DFT results

compound; symmetry; case; method; remark; result; expt.
InBi4Se7; #164; -; r2SCAN+rVV10; -; "mass per unit volume 7.34 g/cm^3; E_compound − E_competing phases 39 meV/atom; atomisation energy per atom 3.08 eV atom⁻¹; DOS at the Fermi level 0.63 per eV per atom"; -
Ta2Re; I4/mmm; -; r²SCAN; -; "shear modulus G 135 GPa; E 345 GPa"; -
NaNb3O8; Pmmn; -; HSE; -; calculated smallest direct gap 4.30 eV; -
Ir2Mg; #63; -; r2SCAN+rVV10; -; ΔEf -0.10 eV atom⁻¹; -
MnTiO3 (manganese titanate); #161; -; r2SCAN+U, with HSE06's ε∞; -; εs 29.5; MnTiO3 (R-3): static permittivity = 20.4 (ceramic, at microwave frequency)
AgPr2Si3; #44; -; r²SCAN; -; mean atomic volume 21.7 Å³ per atom; -
OsNiTa; #194; -; r²SCAN; -; net magnetic moment μ 0.00 μB per atom; -
AuY4Te3; #166; -; r2SCAN+rVV10; -; mean atomic volume 28.2 Å³ per atom; -
half-Heusler titanium cobalt antimonide; -; -; r²SCAN; -; K0 154 GPa; -
IrCsP(001) slab; #129; -; r²SCAN; -; electron work function 2.27 eV; -
ScCdRbTe3; #63; -; r2SCAN+rVV10; -; "mass per unit volume 5.21 g/cm^3; E_compound − E_competing phases 16 meV/atom; atomisation energy per atom 3.45 eV atom⁻¹"; -
Ga12CaO19; #186; -; r²SCAN; -; "mass per unit volume 5.95 g/cm^3; E_compound − E_competing phases 16 meV/atom; atomisation energy per atom 4.97 eV atom⁻¹"; -
Li2Ca2Si5O13; P-1; -; r²SCAN; -; calculated smallest direct gap 5.59 eV; -
Th3CeO8; #166; -; HSE; -; mean atomic volume 14.1 Å³ per atom; -
Zn2MgS3; #9; -; r²SCAN; -; ΔEf -1.19 eV atom⁻¹; -
Ga7Fe5Y(011) slab; #44; -; r²SCAN; -; surface formation energy 1.62 J/m^2; -
CuTmSe2; #156; -; r2SCANh; -; εs 14.0; -
SnSrTeO6; #149; -; an optimally tuned hybrid (PBE-based); -; "short-range HFX fraction αSR (tuned) 27.4 %; quadratic spread of the Wannier function used to tune the functional 3.01 Å²"; -
GaCrCo2 Heusler alloy; -; j: 0.2, double counting: fixed, bands: r2scan, kelvin: 600; r2SCAN+DMFT at 600 K with J = 0.2 eV and a fixed double counting, paramagnetic, with an assumed rate for phonons; with mostly assumed scattering; "ρ (paramagnetic, DMFT, T = 600 K) 68 μΩ·cm; Seebeck coefficient S of the paramagnetic phase at T = 600 K from DMFT -27 uV/K"; -
Ti3Sn7O20; Cmmm; -; TASK; -; calculated band-gap energy 2.85 eV; -
PbNi6Y12(211) slab; #204; -; r²SCAN; -; electron work function 3.05 eV; -
MgSb2O4; P42/mbc; -; G0W0 from r2SCAN (with r2SCAN's spin-orbit coupling added); -; "calculated minimum direct band gap (G0W0+SOC) 4.23 eV; calculated G₀W₀+SOC gap difference Eg(direct) − Eg(fundamental) 0.00 eV"; -
Y5As4S; Immm; -; isotropic Eliashberg theory in r2SCAN; -; superconducting critical temperature Tc from the isotropic Eliashberg equations 0.0 K; -
cubic double perovskite strontium aluminum niobate; -; -; r2SCAN+rVV10; -; "mass per unit volume 5.54 g/cm^3; E_compound − E_competing phases -67 meV/atom; atomisation energy per atom 6.52 eV atom⁻¹"; -